Mo Σ5(100) twist boundary (model 2) | r²SCAN | boundary energy γ 2.576 J m⁻² | grain-boundary free volume 0.325 Å